Simulation summary

## Ca2Ti2SnO8 [C2/m]
r2SCAN meta-GGA results
direction-averaged hole mass m<sub>h</sub> (harmonic mean): 2.514 m₀

## C3H5N9 [P-1]
r2SCAN+D3(BJ) results
remark: doubtful
direction-averaged hole mass m<sub>h</sub> (harmonic mean): 5.416 m₀

## B<sub>6</sub>NP<sub>5</sub> [Pmm2]
GFN1-xTB (tight binding) results
direction-averaged hole mass m<sub>h</sub> (harmonic mean): 0.279 m₀
G<sub>Hill</sub>: 108.7 GPa
Hill Young's modulus E<sub>H</sub>: 272.1 GPa
ν (Hill average): 0.252
Vickers hardness predicted by an empirical model: 16.41 GPa

## Cs2AuBi [Cmcm]
GGA-PBEsol results
direction-averaged hole mass m<sub>h</sub> (harmonic mean): 1.119 m₀
G<sub>Hill</sub>: 4.25 GPa
Hill Young's modulus E<sub>H</sub>: 11.44 GPa
ν (Hill average): 0.347
polycrystalline P-wave velocity: 1.661 km/s

## PbGe4O9 [C2], +1.2% uniaxial strain along [100]
r2SCAN meta-GGA results
remark: doubtful
direction-averaged hole mass m<sub>h</sub> (harmonic mean): 3.022 m₀

## SnPtS4 [Pma2]
LAK results
direction-averaged hole mass m<sub>h</sub> (harmonic mean): 0.954 m₀

## C4H8N2O2Se [P-1], -1% biaxial strain in the (010) plane
r2SCAN+D3(BJ)-ATM results
remark: doubtful: the cell may not be fully relaxed
direction-averaged hole mass m<sub>h</sub> (harmonic mean): 3.491 m₀

## Li<sub>3</sub>SbO<sub>4</sub> [P-43n]
vdW-DF3-opt2 results
remark: doubtful
direction-averaged hole mass m<sub>h</sub> (harmonic mean): 1.657 m₀